Calculated properties

r2SCAN+rVV10 run on short-circuited TiN(111)/ZrO₂(001)/TiN(111) capacitor with a polar Pca2_1 film and Ti-terminated electrodes, 8 cation planes thick, rock-salt TiN strained to fit the film, abrupt single-domain model, polarization counted from cubic fluorite, with 1 O added for each outermost cation at its top interface, polarized away from the top interface, at the interface that the polarization points away from (remark: not checked against measurements) finished: areal density of contacts from the film's O to the electrode's Ti = 40.0 per nm², shortest length of contacts from the film's O to the electrode's Ti = 1.90 Å, mean length of contacts from the film's O to the electrode's Ti = 2.17 Å, areal density of contacts from the film's Zr to the electrode's Ti = 27.5 per nm², shortest length of contacts from the film's Zr to the electrode's Ti = 3.11 Å, mean length of contacts from the film's Zr to the electrode's Ti = 3.56 Å
r2SCAN+rVV10 run on short-circuited TiN(111)/Hf₀.₅Zr₀.₅O₂(001)/TiN(111) capacitor with a polar Pca2_1 film and Ti-terminated electrodes, 8 cation planes thick, ordered alloy, rock-salt TiN strained to fit the film, abrupt single-domain model, polarization counted from cubic fluorite, with La in place of all the outermost cations and 1/2 O removed for each outermost cation at its top interface, polarized toward the top interface, at the interface that the polarization points toward (remark: not checked against measurements; the film reconstructed here) finished: areal density of contacts from the film's O to the electrode's Ti = 11.4 per nm², shortest length of contacts from the film's O to the electrode's Ti = 2.04 Å, mean length of contacts from the film's O to the electrode's Ti = 2.14 Å, areal density of contacts from the film's La to the electrode's Ti = 30.3 per nm², shortest length of contacts from the film's La to the electrode's Ti = 3.15 Å, mean length of contacts from the film's La to the electrode's Ti = 3.70 Å
r2SCAN+rVV10 run on HfO₂(100) thin-film capacitor (tetragonal P42/nmc polymorph) with N-terminated TiN(111) electrodes at zero bias (short circuit), 8 cation planes thick, clamped to the polar phase's lattice, pseudocubic indices, fourfold axis in the plane along the polar phase's long axis, rock-salt TiN strained to fit the film, abrupt single-domain model, at the narrower of its two interfaces (remark: not checked against measurements; an electrode reconstructed; the film reconstructed here) finished: areal density of contacts from the film's O to the electrode's Ti = 3.8 per nm², shortest length of contacts from the film's O to the electrode's Ti = 1.91 Å, mean length of contacts from the film's O to the electrode's Ti = 1.92 Å, areal density of contacts from the film's Hf to the electrode's N = 3.8 per nm², shortest length of contacts from the film's Hf to the electrode's N = 2.03 Å, mean length of contacts from the film's Hf to the electrode's N = 2.16 Å